Computed values

Formula & Symmetry & Theory & Density of states within about 0.4 eV of the Fermi level [states/eV per atom] \\
\hline
TiVC2 & P4/mmm, #123 & GGA-PBEsol & 0.431 \\